Computed values

When Nb₃MoC₂N₂ (Pmm2, no. 25) is calculated with HSE (remark: doubtful: it includes the strain energy of another functional's geometry), the formation energy from the elements is -0.66 eV/atom.